Calculated properties

Task: estimate the r2SCAN+D4 result for Zn₂HgMg₂S₅ in I-4m2 (remark: doubtful: it includes the strain energy of another functional's geometry).
Answer: energy of formation -1.13 eV per atom

Q: What does HSE06 give for TaNbPt2Se6Te2 in P3m1?
A: The density of states within about 0.4 eV of the Fermi level is 0.283 states/eV per atom.

Task: estimate the LDA result for BaMnNiAs2 in I-4m2 (spins up-up-down).
Answer: net moment 0.00 μB per atom

Q: What does optB88-vdW give for gamma-Ni₃Mo?
A: The energy of formation is -0.11 eV per atom.

Task: estimate the PBEsol result for AlRh₂Np₂ in P4/mbm.
Answer: net moment 1.35 μB per atom

Q: What does r2SCAN give for Co₂Ta in Fd-3m (-0.75% (001) biaxial strain) (remark: doubtful)?
A: The energy relative to the unstrained cell is 1.508 meV/atom and the mean in-plane stress, positive in tension is -2.487 GPa.

Q: What does HSE12 give for AlZnCuSc in F-43m?
A: The volume is 15.6 Å³ per atom.

Q: What does PBEsol give for SrCsH₃ in Pm-3m (remark: without LO-TO splitting)?
A: The top optical phonon is 1059 cm⁻¹.

Task: estimate the r2SCAN result for Mo₃Nb₅ in P4/mmm (5 GPa).
Answer: calculated band gap 0.00 eV

Q: What does r2SCAN give for La2Zn6SiGe in Amm2?
A: The energy of formation is -0.52 eV per atom.

Task: estimate the sX-LDA result for Zn₂Cd₃MgSe₆ in Cm (-1% (001) biaxial strain).
Answer: calculated band gap 1.69 eV

When Ar (fcc, Fm-3m) is measured, the band gap is 14.2 eV.
Q: What does DD-r2SCANH give for hexagonal close-packed Ar?
A: The calculated smallest direct gap is 14.45 eV.

Task: estimate the TM result for SnV₂O₆ in P-31m (ferromagnetic (0001) sheets with alternating magnetization).
Answer: density of states within about 0.4 eV of the Fermi level 0.437 states/eV per atom and largest spin moment on one atom 0.915 μB

Task: estimate the HSE06 result for Ti₆O in P-31m (-2.4% (11-20) biaxial strain).
Answer: calculated band gap 0.00 eV

Q: What does HSE06 give for Al₃AgCu₃ in R3 (remark: doubtful: it includes the strain energy of another functional's geometry)?
A: The energy relative to the P1 order with 50% unlike pairs is 9.454 meV/atom.

Q: What does SCAN+rVV10 give for Mo₃S₄Te₂ in P3m1?
A: The volume is 20.8 Å³ per atom.